Simulation summary

| Crystal | Space group | Functional | Shear modulus μ [GPa] | Young modulus [GPa] | Poisson's ratio | ρ_calc [g/cm^3] | K [GPa] | Universal anisotropy index A^U |
|---|---|---|---|---|---|---|---|---|
| Ca2CuZn6 | P-3m1 | DFT-r2SCAN | 16.8 | 46.2 | 0.38 | 5.53 | 62.9 | 11 |
| CaPtAgAl5 | No. 44 | DFT-r2SCAN | 48.0 | 122 | 0.27 | 5.33 | 89.3 | 0.04 |
| Mg2PdSn | No. 123 | DFT-r2SCAN | 17.2 | 47.6 | 0.38 | 5.86 | 63.9 | 0.81 |
| Sr5Mg2In | No. 55 | DFT-r2SCAN | 11.0 | 27.5 | 0.25 | 3.08 | 18.2 | 0.41 |
| Mg3MnNi2 | No. 227 | DFT-r2SCAN | 49.9 | 123 | 0.23 | 4.33 | 76.1 | 0.02 |
| Ti6VIr5 | No. 65 | DFT-r2SCAN | 87.7 | 233 | 0.33 | 12.2 | 229 | 0.20 |
| Ag2Zn7Ga2 | No. 12 | DFT-r2SCAN | 15.8 | 44.5 | 0.41 | 7.70 | 78.3 | 7.4 |
| α-BaAl2Ge2 | - | DFT-r2SCAN | 38.7 | 95.0 | 0.23 | 4.64 | 57.8 | 0.13 |